Computed values

## TaPd5Zn4 (110) (P4/mmm), film thickness 6.0 Å
vdW-DF2 results
remark: doubtful: it includes the strain energy of another functional's geometry
E_surf: 0.93 J/m^2

## MgTiN2 (11-20) (R-3m), film thickness 13.5 Å
DFT-PBEsol results
E_surf: 2.50 J/m^2

## Ti3CrRu4 (110) (P4/mmm), film thickness 8.6 Å
DFT-r2SCAN results
E_surf: 2.65 J/m^2

## Zr3Ti2N5 (I4/mmm), (001) surface, 11.1 Å film
PET-OMat-S (machine-learned potential) results
E_surf: 0.97 J/m^2

## YMn2Si (R3m), (11-20) surface, 7.7 Å film
DFT-PBEsol results
remark: doubtful
E_surf: 2.14 J/m^2

## PtAgBi2 (11-20) (P-3m1), film thickness 8.9 Å
r2SCAN+SOC results
E_surf: 0.64 J/m^2

## LiSbS (010) (P21/m), film thickness 10.9 Å
HISS+SOC results
remark: doubtful: it includes the strain energy of another functional's geometry
E_surf: 0.49 J/m^2

## Ta (P63/mmc), (0001) surface, 9.3 Å film
DFT-r2SCAN results
E_surf: 3.64 J/m^2
measured: Ta (bcc, Im-3m): mean surface energy 2.9 J/m² (value for 0 K)

## WMoSi2 (110) (P4mm), film thickness 13.4 Å
optB86b-vdW results
remark: doubtful: it includes the strain energy of another functional's geometry
E_surf: 2.52 J/m^2

## CuSn4 (101) (P4/nbm), film thickness 4.3 Å
DFT-HSE06 results
remark: doubtful: it includes the strain energy of another functional's geometry
E_surf: 0.42 J/m^2

## SnTe2 (P-3m1), (0001) surface, 5.7 Å film
PET-OMat-S (machine-learned potential) results
E_surf: 0.20 J/m^2

## InAlP2 (110) (I-42d), film thickness 6.0 Å
DFT-r2SCAN results
E_surf: 0.93 J/m^2

## MoPt3Pd3 (P63/m), (0001) surface, 4.5 Å film
DFT-PBEsol results
E_surf: 2.01 J/m^2

## Pt2CuAl (100) (I4/mmm), film thickness 6.0 Å
r2SCAN+SOC results
E_surf: 2.03 J/m^2

## MgBiS2Br (100) (C2/m), film thickness 12.6 Å
DFT-PBEsol results
E_surf: 0.44 J/m^2

## CsMgTlCl6 (P312), (11-20) surface, 6.6 Å film
DFT-PBEsol results
E_surf: 0.14 J/m^2

## Y2CuSe (100) (Cmcm), film thickness 11.6 Å
DFT-r2SCAN results
E_surf: 1.25 J/m^2

## CoPt5Ni4 (P4/mmm), (110) surface, 5.7 Å film
DFT-HSE06 results
remark: doubtful: it includes the strain energy of another functional's geometry
E_surf: 1.89 J/m^2

## Co5InAl4 (110) (P4/mmm), film thickness 8.0 Å
rVV10 results
remark: doubtful: it includes the strain energy of another functional's geometry
E_surf: 1.99 J/m^2

## MgLa2Y (110) (P4mm), film thickness 5.2 Å
DFT-HSE06 results
remark: doubtful: it includes the strain energy of another functional's geometry
E_surf: 0.78 J/m^2

## TaNbW2 (110) (P4/mmm), film thickness 9.1 Å
r2SCAN+SOC results
E_surf: 2.96 J/m^2

## GaVO4 (110) (Cmcm), film thickness 9.2 Å
SOGGA results
remark: doubtful: it includes the strain energy of another functional's geometry
E_surf: 2.05 J/m^2

## ScPd7Ga2 (I4/mmm), (100) surface, 8.0 Å film
PET-OMAD-S (machine-learned potential) results
E_surf: 1.59 J/m^2

## ScNi3Ga2 (10-10) (P63/mmc), film thickness 10.5 Å
DFT-r2SCAN results
E_surf: 2.03 J/m^2

## RuPdZnGa (F-43m), (110) surface, 6.4 Å film
PET-MAD-S 1.6 (machine-learned potential) results
E_surf: 1.78 J/m^2

## Na2LiCoH6 (11-20) (P-3m1), film thickness 5.0 Å
MACE-MPA-0 (machine-learned potential) results
E_surf: 0.42 J/m^2

## Sc2In3 (100) (P4/m), film thickness 3.5 Å
DFT-r2SCAN results
E_surf: 1.11 J/m^2

## TaNbMoP3 (010) (Cm), film thickness 6.5 Å
DFT-r2SCAN results
E_surf: 2.50 J/m^2

## Fe7Ir (100) (I4/mmm), film thickness 4.0 Å
MACE-MPA-0 (machine-learned potential) results
E_surf: 2.21 J/m^2

## FeIr2Rh (I-4m2), (100) surface, 5.6 Å film
optB88-vdW results
remark: doubtful: it includes the strain energy of another functional's geometry
E_surf: 3.02 J/m^2

## V2TiO5 (Cmcm), (010) surface, 9.6 Å film
DFT-r2SCAN results
E_surf: 1.10 J/m^2

## Na5InO4 (100) (Pmmn), film thickness 11.0 Å
PBEsol+D3(BJ) results
remark: doubtful: it includes the strain energy of another functional's geometry
E_surf: 1.22 J/m^2